Computed values

amorphous In-Ga-Zn-O (In:Ga:Zn = 3:1:2), O atom (neighbours Ga at 1.86 Å (which has 4 O), Zn at 2.00 Å (4 O), In at 2.23 Å (5 O); H at 2.20 Å; 2.2 Å from the defect) at interstitial H (charge 0; as H on metal; nearest metals Zn at 1.7 Å, Zn at 1.9 Å, In at 2.7 Å, Ga at 3.1 Å and In at 3.3 Å) by LAK on r2SCAN geometries (remark: a learned potential made the glass; the structure isn't a minimum in HSE06; this form is never the stable one in HSE06) -> net s spin on the atom (in its PAW sphere) 0.009 electrons, net p spin on the atom (in its PAW sphere) 0.183 electrons
a-InGaZnO4 at a low density of 5.24 g/cm³, O atom (bonded to 1 In, 1 Ga and 1 Zn; 3.40 Å from the defect) at an O vacancy (charge 0; the missing O was bonded to 2 In and 1 Zn; nearest metals In at 1.8 Å, Zn at 2.1 Å, In at 2.5 Å, Ga at 3.1 Å and Ga at 3.6 Å) by r²SCAN (remark: not checked against measurements; a learned potential made the glass; with the core hole its sign may differ) -> initial-state O 1s binding-energy shift (relative to its element's mean in the defect-free film) -0.49 eV, initial-state O 1s binding-energy shift (relative to the same atom without the defect) 0.20 eV
diffusion of host Ru atoms along the [1-210](20-21) STGB of HCP ruthenium by r²SCAN (remark: this method missed its lab check; may depend on the cell's width) -> migration barrier of the Ru self-interstitial (along [10-1-4]) 2.16 eV
corundum (aluminum oxide), complex formed by a substitutional C impurity at the O site and a substitutional C impurity at the O site, charge -1, C1 symmetry, local vibrational mode: the highest of 2 by RPBE at r2SCAN's lattice (remark: its lab check passed, but had no case like this) -> harmonic wavenumber 981 cm-1
electron-attachment-induced fragmentation of vapor-phase (CH2SiH3)2 into SiH3CHCH2SiH3⁻ and neutral H, parent molecule: 1,4-disilabutane by B2GP-PLYP-D3(BJ)//ωB97X-D3(BJ) (remark: not checked against measurements) -> thermochemical threshold energy at 0 K 3.00 eV
non-crystalline SiO2 with 4.1 surface OH groups per square nanometer, reaction O-H* + SiHCl3 → O-SiCl3* + H2, simulation cell cross-section 1.45 nm² by r2SCAN+rVV10 (remark: this method missed its lab check on barriers; one patch of a glass that a learned potential made; the slab has a lower form) -> activation barrier (from the adsorbed state) 1.21 eV, transition-state energy (relative to the separated reactants) 0.58 eV
monoclinic zirconium dioxide, substitutional Ir impurity at the Zr site, charge -1, atom: O with 3 Zr at 2.07 to 2.13 Å, 2.9 Å from the defect by r2SCAN ΔSCF (remark: such values missed their lab check) -> core-level O 1s binding-energy shift (relative to the same site in the perfect crystal) -0.85 eV, core-level O 1s binding-energy shift (relative to the mean over O's sites in the perfect crystal) -0.63 eV, initial-state part of the O 1s shift (relative to the same site in the perfect crystal) -0.82 eV, final-state (screening) part of the O 1s shift (relative to the same site in the perfect crystal) -0.03 eV
SiCl2F* decomposition to SiCl2* + F* on the Si termination of C49-TiSi2(021) in the a < c < b cell setting by harmonic transition-state theory on r2SCAN+rVV10//rev-vdW-DF2 (remark: the same calculation in rev-vdW-DF2 missed its lab check on barriers) -> log10 of the forward rate constant in s⁻¹ (200 °C) 2.7, log10 of the forward rate constant in s⁻¹ (300 °C) 4.4, log10 of the forward rate constant in s⁻¹ (400 °C) 5.7, log10 of the backward rate constant in s⁻¹ (300 °C, per site at unit coverages) 3.9
adsorbed BH3 on clean anatase-TiO2(101), coverage 0.86 × 10¹⁴ cm⁻², molecular state by RPBE-D3//r2SCAN+rVV10 (remark: not checked against measurements) -> adsorption energy (against half a free B2H6 molecule) -0.32 eV
non-crystalline HfO2 with 6.7 surface OH groups per square nanometer, reaction Hf(NMe2)4 → HfC8H24N4(H)* (in which the surface's O-H bond parts, with what it took from the surface in brackets; Hf(NMe2)4 = tetrakis(dimethylamido)hafnium) at a full inhibitor layer of butylamine (bound by BuNH2 + OH* → C4H10N* + H2O; 4.2 per nm²), 1.19 nm² periodic slab, gas held at 10 Pa by transition-state theory on r2SCAN+rVV10 (remark: not checked against measurements; a product has no bond to the surface, and might desorb; an unconfirmed saddle; one patch of a glass that a learned potential made; the product can fall back, so it assumes a further step that takes 1 s; with estimated vibrations) -> log10 of the net rate per site in s⁻¹, ignoring competing reactions (150 °C) -24.8, log10 of the net rate per site in s⁻¹, ignoring competing reactions (250 °C) -24.0, log10 of the net rate per site in s⁻¹, ignoring competing reactions (350 °C) -23.5
gas-phase dissociative ionization e⁻ + TiMeCl → TiMe + Cl⁺ + 2 e⁻ by r2SCAN-D4//ωB97X-D3(BJ) (remark: not checked against measurements) -> thermochemical threshold energy at 0 K 17.97 eV
the gas-phase reaction WHF4 → WF3 + HF by transition-state theory on ωB97M(2)//PBE0-D3(BJ) (remark: not checked against measurements; the saddle lies below the separated products; the products need a change of spin) -> log10 of the high-pressure rate constant in s⁻¹ (200 °C) -8.1, log10 of the high-pressure rate constant in s⁻¹ (300 °C) -4.3, log10 of the high-pressure rate constant in s⁻¹ (400 °C) -1.6